DFT results

r²SCAN run on Pt2ZnAl [Fm-3m, #225] finished: ΔHf = -0.81 eV atom⁻¹
r²SCAN run on Ca3Zn3Ga8 [Immm, #71] finished: ΔHf = -0.41 eV atom⁻¹